DFT results

According to DFT (r2SCAN), the recoil ejection of AlF from the surface of pristine Al(111) after an uptake of 1.2 F atoms nm⁻² (kick along the outward normal to the group AlF as a whole, which has 6 Al-Al bonds to the surface and whose Al lies 1.69 Å below the highest atom, 0.83 nm² cell at 0 K) has a mean length of its Al-Al bonds to the surface (before the kick) of 2.87 Å, a Al-F bond length within the group (before the kick) of 1.69 Å, a total Bader charge of the group (before the kick) of 0.12 e, a Bader charge of the kicked Al (before the kick) of 1.01 e and a mean Bader charge of the Al bonded to it (before the kick) of -0.02 e.